First-principles data

r2SCAN+rVV10 predicts that a two-dimensional structure of trigonal ScInSnF₆ (P3) (2 layers) (remark: doubtful) has an ionization energy of 7.12 eV.
HSE predicts that tetragonal MgY₂Sc (P4mm) has a density of states within about 0.2 eV of the Fermi energy of 0.960 states/eV per atom and a Fermi-surface average of v_F of 2.671 10⁵ m/s.